Calculated properties

With PBE+D3(BJ), we obtain for S (C2/m) a shortest interatomic distance involving S of 2.331 Å.